| Formula | System | Functional | Remark | Adsorption energy difference from the bare surface (positive if weaker) [eV] |
|---|---|---|---|---|
| SiH3 on acac-precovered Ru(0001) (2.5 acac/nm²) | 1.59 nm² cell, acac: acetylacetonate | RPBE//rev-vdW-DF2 | the same calculation in rev-vdW-DF2 missed its lab check on clean surfaces; the clean surface's cell may differ in width | 0.60 |
| adsorbed HI on Mo(110) with preadsorbed Cl at 8.9 atoms/nm² | 1.12 nm² of surface per periodic cell | optB88-vdW//rev-vdW-DF2 | the same calculation in rev-vdW-DF2 missed its lab check on clean surfaces; an adsorbed state may be short-lived; it binds differently on the clean surface | 0.63 |
| CH3OH adsorbed on Rh(111) precovered with 3.0 CH2CHCH2 per nm² | 1.01 nm² cell | optB88-vdW//rev-vdW-DF2 | the same calculation in rev-vdW-DF2 missed its lab check on clean surfaces; it binds differently on the clean surface | 0.15 |
| NH3 on acac-precovered Ir(111) (3.1 acac/nm²) | 1.61 nm² cell, acac: acetylacetonate | optB88-vdW//rev-vdW-DF2 | the same calculation in rev-vdW-DF2 missed its lab check on clean surfaces; the layer rearranges into a higher form than its reference, and a lower one may exist; the layer has a lower arrangement that the search missed; the search may have missed a lower arrangement of the layer; the clean surface's cell may differ in width | 0.55 |
| Al(CH3)3 adsorbed on Al-terminated θ-CuAl2(001) precovered with 1.6 hfac per nm² | 1.83 nm² cell, hfac: hexafluoroacetylacetonate | RPBE//rev-vdW-DF2 | the same calculation in rev-vdW-DF2 missed its lab check on clean surfaces; the surface itself rearranges; the clean surface's cell may differ in width | 0.19 |
| Ti(CH3)2Cp2 adsorbed on Si-terminated C54-TiSi2(111) precovered with 17.6 Ti per nm² | 1.82 nm² of surface per periodic cell | RPBE//rev-vdW-DF2 | the same calculation in rev-vdW-DF2 missed its lab check on clean surfaces; the program warned about an electronic state; it may split as it lands; it binds differently on the clean surface | -1.10 |
| SiHCl3 adsorbed on Co/Si-terminated CoSi(100) precovered with 7.7 O per nm² | 1.17 nm² cell | optB88-vdW//rev-vdW-DF2 | the same calculation in rev-vdW-DF2 missed its lab check on clean surfaces; the surface itself rearranges; the layer rearranges into a lower form than its reference; an adsorbed state may be short-lived; it may split as it lands; a pose with a barely broken bond is lower; the layer has a lower arrangement that the search missed; it binds differently on the clean surface | 0.27 |
| Ni(acac) adsorbed on Al/Ni-terminated NiAl(110) precovered with 12.8 Al per nm² | 0.94 nm² cell, acac: acetylacetonate | rev-vdW-DF2 | this method missed its lab check on clean surfaces; an adsorbed state may be short-lived; it binds differently on the clean surface | -1.75 |